compound & space group & case & method & remark & result & experiment \\
\hline
tetragonal lead titanate & - & +0.75% shear strain between [001] and [100] & DFT-PBEsol & - & lowest optical phonon at the zone centre (negative if imaginary) 93.62 cm⁻¹; mean electronic relative permittivity 6.990; long-wavelength refractive index (mean over directions) 2.644 & unstrained PbTiO3 (P4mm): electronic permittivity 6.25; unstrained PbTiO3 (tetragonal, P4mm): refractive index 2.75 (at 589 nm) \\
Mo$_4$ZnAlC$_2$ & P$\bar{6}$m2 & - & DFT (r2SCAN) & - & resistivity at 300 K 19 μΩ cm & - \\
HfPtPdCu & I$\bar{4}$m2 & - & DFT-PBEsol & - & resistivity at 300 K 10 μΩ cm & - \\
Ru2ZnP & P4/mmm & - & DFT-PBEsol & - & resistivity times mean free path, ρλ (in the basal plane) 7.219 10⁻¹⁶ Ω m²; resistivity times mean free path, ρλ (along c) 9.310 10⁻¹⁶ Ω m² & - \\
InAlSe$_2$ & C2/c & - & DFT-PBEsol & - & elastic Debye temperature 183.7 K & - \\
Sc$_2$MnAuC & P4/mmm & at 4 GPa & DFT-PBEsol & not the ground state & density of states within about 0.2 eV of the Fermi level 0.688 states/eV per atom; largest spin moment on one atom 0.000 μB & - \\
RbBrF2 & R-3m & -1.5% biaxial strain in the (0001) plane & vdW-DF-cx & - & volume 26 Å³ per atom & - \\
PtPdNi$_2$Si$_2$ & P3m1 & - & DFT-PBEsol & - & lowest optical phonon at the zone centre (negative if imaginary) 102.5 cm⁻¹; resistivity from phonons at 300 K (in the basal plane) 13.10 μΩ cm; resistivity from phonons at 300 K (along c) 16.18 μΩ cm; electron-phonon coupling constant λ 0.320; electrons' mean free path at 300 K 8.719 nm & - \\